crystal & space group & theory & result \\
\hline
Ca$_{2}$Co(CN)$_{2}$ & Ibam & DFT-r2SCAN & abs(C$_{Q}$) for N 1.12 MHz; highest zero-field quadrupole resonance frequency of the N nuclei 0.925 MHz \\
La$_{2}$Cu$_{2}$O$_{5}$ & P4$_{2}$/m & DFT-HSE06 & largest magnitude of the magnetisation integrated over one Cu-centred atomic sphere 0.67 μ_B; largest magnitude of the magnetisation integrated over one O-centred atomic sphere 0.16 μ_B \\
Cr$_{2}$Ni$_{9}$Pd & P4/mmm & DFT-r2SCAN & magnetic moment at the Pd site 0.28 μ_B \\
SrCaCu & C2/m & DFT-r2SCAN & imaginary dielectric function ε$_{2}$ (interband only) at 3 eV 3.4; imaginary dielectric function ε$_{2}$ (interband only) at 5 eV 2.1 \\